AlGeO3 (space group P-31m) by r²SCAN (remark: without LO-TO splitting) -> highest optical phonon frequency at Γ 822 1/cm
CoFeP2O7 (space group P1) by r²SCAN+U (remark: has imaginary modes; without LO-TO splitting) -> highest optical phonon frequency at Γ 1118 1/cm
Ca4GeS5 (space group I4) by r²SCAN (remark: without LO-TO splitting) -> highest optical phonon frequency at Γ 258 1/cm
ordered Ba0.5Sr0.5Te (space group R-3m) by r²SCAN+rVV10 (remark: without LO-TO splitting) -> highest optical phonon frequency at Γ 136 1/cm